Simulation summary

HSE06 hybrid DFT run on YSc2InN4 (No. 99), +2.25% biaxial strain in the (001) plane, other dimensions held finished: computed lowest direct bandgap = 1.498 eV
HSE06 hybrid DFT run on CsCa2InCl6 (No. 146) finished: computed lowest direct bandgap = 5.002 eV
TASK run on ordered Ba0.8Ca0.2Se (No. 166) finished: computed lowest direct bandgap = 3.728 eV
GAM run on CsSrCO3F (No. 187), +1.5% biaxial strain in the (11-20) plane, other dimensions held finished: computed lowest direct bandgap = 3.984 eV
HSE06 hybrid DFT run on silver monochloride (No. 194) finished: computed lowest direct bandgap = 2.924 eV; vs experimental value: AgCl (Fm-3m): smallest direct gap 5.15 eV
DFT (PBEsol) run on AgCuAl2Se4 (I-4) finished: computed lowest direct bandgap = 0.907 eV
DD-RSH-CAM run on MgAg2SiTe4 (No. 82) finished: computed lowest direct bandgap = 1.944 eV
GW (G0W0@HSE06) run on Ba4Zr3PbO12 (No. 229) finished: computed lowest direct bandgap = 4.265 eV